Computed values

Q: What does r²SCAN give for tetragonal Na<sub>2</sub>Au<sub>2</sub>In (P4/mbm)?
A: The shear modulus is 17 GPa and the Young's modulus is 44 GPa.